First-principles data

Ba2Mg(BO3)2 (R-3m)
functional: r²SCAN
remark: without LO-TO splitting
top optical phonon: 1228 cm⁻¹

InSnMoO6 (P42nm)
functional: r2SCAN+U
net moment: 0.00 μB per atom